Calculated properties

crystal & space group & system & method & density of states N(E) averaged over approximately E$_F$ ± 0.4 eV [states/eV per atom] \\
\hline
Zn$_4$HfSc$_3$ & P4/mmm & Sc$_{\mathrm{Hf}}$[0] defect, 32-atom supercell & DFT (PBEsol) & 0.834 \\
ZnSc$_2$Y & P4/mmm & B$_{\mathrm{i}}$[0] defect, 32-atom supercell & r2SCAN+SOC & 1.121 \\
TiHf$_3$N$_4$ & Cmmm & - & DFT (r2SCAN) & 0.376 \\
L12 Cu$_3$Pt & - & As$_{\mathrm{Pt}}$ defect, 1/8 substitution & DFT (PBEsol) & 0.360 \\
CaCuSn & P31m & neutral Sn vacancy, 27-atom cell & optPBE-vdW & 0.528 \\
Y$_4$Mg$_5$Sr & P4/mmm & - & SCAN+rVV10 & 0.954 \\
SnGe$_{11}$ & C222 & - & vdW-DF3-opt2 & 0.059 \\
Cu$_2$NiIrSc$_4$ & R$\bar{3}$m & Va$_{\mathrm{Ir}}$[0] defect, 32-atom supercell & BEEF-vdW & 0.771 \\
Mo$_3$ZrS$_7$Cl & P1 & mid pair & HSE06+D3(BJ) & 0.067 \\
RuCl2Br & Cc & neutral Ru vacancy, 32-atom cell & vdW-DF-cx & 0.772 \\
Pd$_2$Ti & I4/mmm & Ir$_{\mathrm{Pd}}$ defect, 1/18 substitution & hybrid DFT (HSE06) & 0.462 \\
AuCa$_2$Ge$_2$ & C2/m & - & DFT (r2SCAN) & 0.281 \\